Computed values

- non-crystalline Na0.34Al0.31Si0.2Mg0.15O1.19: r2SCAN+rVV10 (remark: a learned potential made the glass) harmonic phonon specific heat at 500 K 1.04 J/(g K), harmonic phonon specific heat at 600 K 1.09 J/(g K)
- glassy Si-La-O (cation ratio Si:La = 90:10): r2SCAN+rVV10 (remark: a learned potential made the glass; the cells have voids) harmonic phonon specific heat at 100 K 0.240 J/(g K), harmonic phonon specific heat at 150 K 0.368 J/(g K), harmonic phonon specific heat at 200 K 0.475 J/(g K), harmonic phonon specific heat at 250 K 0.564 J/(g K), harmonic phonon specific heat at room temperature 0.639 J/(g K), harmonic phonon specific heat at 400 K 0.754 J/(g K)